Computed values

Q: What does MACE-MPA-0 (machine-learned potential) give for Br1 Na1 O3 [No. 198]?
A: The E$_{form}$ is -0.79 eV/atom.
When Br1 Na1 O3 (P213) is measured, the formation enthalpy is -343 kJ/mol.

Task: estimate the PET-MAD-S 1.6 (machine-learned potential) result for the (100) face of N3 Nb2 V1 [No. 31] (7.3 Å slab).
Answer: surface energy 3.24 J/m²

Task: estimate the DFT-PBE result for Li incorporated on the Zn sublattice (Li$_\text{Zn}$) in Cd1 Te2 Zn1 [No. 156] (sublattice concentration 1/9).
Answer: lattice constant a 4.512 angstrom, c lattice constant 7.456 angstrom, ⟨d⟩ from the doped site to its 4 NNs 2.768 angstrom and lattice volume change on a per-atom basis -0.066 %

Task: estimate the rVV10 result for an ultrathin sheet of Ge1 Se2 Sn1 [No. 26] (3 ML) (remark: doubtful).
Answer: CBM depth below vacuum 4.47 eV

Q: What does PW91 give for the (100) face of B2 Nb1 Ti1 [No. 31] (9.3 Å slab)?
A: The electronic DOS in a window of about ±0.2 eV centered on the Fermi energy is 0.538 states/eV per atom.

Q: What does DFT-r2SCAN give for B3 Ca3 Li1 Mg1 N6 [No. 166] (remark: doubtful: the cell and its end members may not have kept one structure)?
A: The mixing energy relative to LiCa$_{4}$B$_{3}$N$_{6}$ and LiMg$_{4}$B$_{3}$N$_{6}$ in the Im-3m structure is -5.271 meV atom⁻¹.

Q: What does rev-vdW-DF2 give for an ultrathin sheet of Nb1 S4 Sn1 [No. 10] (2 ML)?
A: The cleavage energy is 0.38 J/m².

Q: What does DFT-PBEsol give for Ge3 Si1 [No. 156] (remark: doubtful: the gap is so narrow that the bands may be crossed or inverted)?
A: The computed minimum direct energy gap is 0.047 eV.

Task: estimate the MS2 result for a (010)-oriented film of Mg1 O2 Zn1 (film thickness ca. 11 Å, Miller–Bravais indices {10-10} in the underlying hexagonal lattice).
Answer: valence band maximum below the vacuum level 5.16 eV

Q: What does DFT (LDA) give for Hf2 Mn1 [No. 227] (remark: doubtful: it includes the strain energy of another functional's geometry)?
A: The E$_{form}$ is -0.13 eV/atom.

Task: estimate the DFT-PBEsol result for Al2TaNbO8 [Cm].
Answer: Al–neighbour distance averaged over the 6 closest atoms 1.915 angstrom

Q: What does r2SCAN+rVV10 give for a neutral Hf vacancy (next to 6 Se) in Hf2Se3Te [P21/m] (24-atom cell)?
A: The computed energy separation between the highest filled and lowest empty states is 0.036 eV.

Q: What does r2SCAN+rVV10 give for Ge1 Se6 Sn2 [No. 12] (remark: doubtful: it includes the strain energy of another functional's geometry)?
A: The E$_{form}$ is -0.34 eV/atom.

Q: What does WC give for the (11-20) face of C1 N1 Ti2 [No. 166] (4.5 Å slab)?
A: The electronic DOS in a window of about ±0.2 eV centered on the Fermi energy is 0.419 states/eV per atom.

Task: estimate the PBEsol+D3(BJ) result for MgHgS2 [P-4m2].
Answer: direction-averaged hole mass m$_{h}$ (harmonic mean) 0.372 m_e

Q: What does DFT-PBEsol give for C14 Mg$_{2}$Y?
A: The electronic DOS in a window of about ±0.4 eV centered on the Fermi energy is 1.103 states/eV per atom.

Q: What does PBE+D3(BJ) give for an ultrathin sheet of thallium gallium sulfide [No. 156] (4 ML)?
A: The computed band gap is 0.00 eV.
As measured, bulk TlGaS2 (C2/c) has a band gap of 2.45 eV (direct).

Q: What does DFT-r2SCAN give for the (010) face of cadmium diphosphide [No. 33] (11.0 Å slab)?
A: The ⟨d$_{NN}$⟩ is 2.312 angstrom, the z$_{max}$ − z$_{min}$ of the slab's atomic positions is 10.12 angstrom and the minimum distance between any two atoms is 2.160 angstrom.

Q: What does SevenNet-0 (machine-learned potential) give for a neutral Rh-on-Zn antisite (Rh$_\text{Zn}$) in Rh1 Y2 Zn1 [No. 123] (32-atom cell, μ$_{i}$ = μ$_{i}$(pure element))?
A: The formation energy E$_{f}$ is -0.84 eV.

Task: estimate the DFT-PBEsol result for Al1 Ga1 O6 Sc2 [No. 146] (remark: doubtful).
Answer: direction-averaged hole mass m$_{h}$ (harmonic mean) 1.070 m_e

Q: What does PET-OMat-S (machine-learned potential) give for Co2 Cu3 Ir1 Mo1 W1 [No. 6]?
A: The bulk modulus K is 208 GPa.

Task: estimate the DFT-r2SCAN result for WC-type NbN [P-6m2].
Answer: electronic DOS in a window of about ±0.4 eV centered on the Fermi energy 0.103 states/eV per atom

Q: What does DFT-PBE give for a (0001) film of LaCl3 (about 9 Å thick)?
A: The valence band maximum below the vacuum level is 7.21 eV.

Task: estimate the DFT-PBEsol result for the (100) surface of CoCdAs [P4/nmm] (8.0 Å film).
Answer: electronic DOS in a window of about ±0.2 eV centered on the Fermi energy 0.593 states/eV per atom and maximum local spin moment 0.001 Bohr magnetons

Task: estimate the PBE+rVV10L result for the (10-10) face of aluminium nitride (8.1 Å slab).
Answer: valence band maximum below the vacuum level 5.68 eV
Experimentally, AlN (P63mc) has an ionisation energy of 9.5 eV (air-exposed epitaxial film, unchanged after sputter and anneal, synchrotron ARUPS).

Task: estimate the DFT-PBE result for Ba1 O6 Pb1 Ti2 [No. 107].
Answer: cell volume per atom 14.1 A^3/atom

Task: estimate the vdW-DF2 result for the (010) face of Ge1 S2 Sn1 [No. 8] (4.0 Å slab).
Answer: valence band maximum below the vacuum level 4.98 eV

Q: What does DFT-HSE06 give for Ge2 Sn1 Te3 [No. 8]?
A: The computed minimum direct energy gap is 0.732 eV.

Q: What does DFT-PBEsol give for C1 Li2 S3 [No. 15]?
A: The computed band gap is 1.45 eV.

Task: estimate the DFT (LDA) result for S2 Se1 Zn3 [No. 156] (remark: doubtful: it includes the strain energy of another functional's geometry).
Answer: E$_{form}$ -0.81 eV/atom

Task: estimate the MACE-MPA-0 (machine-learned potential) result for an ultrathin sheet of S1 Se5 Sn1 Ta1 Zr1.
Answer: mixing energy relative to isostructural ZrTaSnS$_{6}$ and ZrTaSnSe$_{6}$ sheets -2.857 meV atom⁻¹

Q: What does DFT-r2SCAN give for Cs2Pb2Br5Cl [I4/mmm]?
A: The direction-averaged hole mass m$_{h}$ (harmonic mean) is 0.185 m_e.